{"compound": "wurtzite GaN", "space_group": "P63mc", "system": "Li_Ga-V_N complex, charge 0, spin 1/2, about Cs symmetry, nucleus: Ga with 4 N at 1.93 to 1.98 Å, 6.21 Å from the atom with the most spin", "method": "HSE06 hybrid DFT", "remark": "this charge is never the stable one", "C_Q(⁶⁹Ga) [MHz]": 9.32, "asymmetry parameter η": 0.55, "spin-up minus spin-down electron count in the atom's Voronoi cell [electrons]": 0.003, "PAW-sphere s spin population of the atom [electrons]": 0.001, "atomic p spin population ρ_p (PAW sphere) [electrons]": 0.001, "d-orbital spin population in the atom's PAW sphere [electrons]": 0.001}